Calculated properties

r2SCAN gives Y4Fe3Al16 (space group Pm) a V/N of 17.8 Å³ per atom.

r2SCAN+rVV10 predicts that Cu2CdSiTe3S (space group Cm) has a V/N of 25.1 Å³ per atom.